Calculated properties

crystal & functional & remark & adsorption energy relative to the free atom (negative = bound) [eV] \\
\hline
a single B adatom on bare ZrN(100) & r2SCAN+rVV10 & not checked against measurements; the program warned about an electronic state & -5.559 \\